Computed values

Ag at the Σ3 (111)[1-10] symmetric tilt grain boundary in bcc Mo, substituting for Mo 1.9 Å from the boundary plane, one solute atom per 0.69 nm²
functional: DFT (r2SCAN)
remark: this method missed its lab check
energy of the segregated solute minus that of the solute on a substitutional site in bulk Mo: -0.61 eV